[DFT (r2SCAN)] Al (Fm3̄m, cubic), (111) cleavage with Si replacing Al atoms at the fracture plane, silicon sheet concentration 3.63/nm², equivalent to 1 in every 4 primitive planar cells, neutral supercell, split at an interlayer distance of 2.30 Å (remark: not checked against measurements): Griffith work of fracture after relaxation (both fracture surfaces together) = 1.792 J m⁻²
[LAK on r2SCAN geometries] amorphous multicomponent oxide with In, Ga and Zn cations in a mole ratio of 2:3:1, Ga atom (neighbours O at 1.83, 1.83, 1.84 and 1.86 Å; nearest metal Ga at 2.84 Å; 4.58 Å from the defect) at an O vacancy (charge +1; the missing O was bonded to 1 In and 2 Ga; nearest metals Ga at 1.8 Å, In at 1.9 Å, Ga at 2.8 Å, Ga at 3.2 Å and Ga at 3.6 Å) (remark: not checked against measurements; a learned potential made the glass; the isotropic part lacks core polarization; this form is never the stable one in HSE06): Fermi contact term of the ⁶⁹Ga nucleus = 28.6 MHz, smallest-magnitude ⁶⁹Ga A-tensor principal value = 26.5 MHz, intermediate-magnitude ⁶⁹Ga A-tensor principal component = 27.1 MHz, largest-magnitude principal value of the ⁶⁹Ga hyperfine tensor = 32.1 MHz
[r2SCAN+rVV10//rev-vdW-DF2] reaction 8 Al(CH3CH(CH2)CH3)3(g) + 1/2 [Ta(CH3O)5]2(g) → Al3Ta(s) + 5 Al(CH3CH(CH2)CH3)2(CH3O)(g) + 14 CH3C(CH2)CH3(g) + 7 H2(g) (remark: this method missed its lab check, putting depositions too far uphill): ΔE_elec of reaction = 10.14 eV, Gibbs reaction energy at 200 °C, all gases at 1 bar each = -4.50 eV, Gibbs reaction energy at 300 °C, all gases at 1 bar each = -7.12 eV, Gibbs reaction energy at 400 °C, all gases at 1 bar each = -9.75 eV
[r2SCAN+rVV10] AlCl₃ adsorbed on Si(111) with monolayer OH termination of the top Si atoms, undissociated, 0.87 molecules/nm² (remark: an idealized termination; some Bader basins are ill defined): adsorbate net charge from Bader analysis = 0.06 e
[PBE0-D3(BJ)/SMD//B3LYP-D4] Si–O bond breaking by HF₂⁻(aq) in the SiF₃-OB(OH)₂ cluster model of borosilicate glass, microsolvated by 3 extra waters, 1 mol/L etchant, associative route, not the most favorable path found (remark: this method missed its lab check; rough, as a constrained structure stands in for a saddle): Gibbs free energy barrier at 25 °C (largest rise from the reactants or any preceding minimum) = 25.5 kJ mol⁻¹
[PBEsol on r2SCAN+rVV10 geometries] polar o-phase (Pca21) HfO₂ (001) film with 2 layers of metal ions and vacuum on both sides, polar axis ∥ c, H₂O adsorbed on both sides (2 per side per 26 Å² cell), the positive side losing 1 H⁺ per cell to the negative side (remark: not checked against measurements; rough, as the bare film leaves this phase): reaction energy per cell of the bare film taking up H₂O (negative when exothermic) = -5.375 eV
[hybrid DFT (HSE06)] La-doped HfO₂/SiO₂ bilayer on the Si(001) substrate, Si atom (bonded to 1 O at 1.67 Å and 3 Si at 2.33 to 2.43 Å; 0.6 Å into the Si from the Si/SiO2 interface at the channel's lower face) in a stack (remark: one small model of the interface): Si IAO charge (ground state) = 0.57 e
[HISS] Cl_O in low-density a-InGaZnO₄ (5.24 g/cm³), threefold O site in the pristine host with Ga at 1.82 Å and In at 2.15 and 2.19 Å, E_F = E_C, ½Cl₂ and ½O₂ as references (remark: a learned potential made the glass; not checked against measurements; one site in one model; includes a lasting rearrangement of the glass): E_form, charge state -1 = 2.39 eV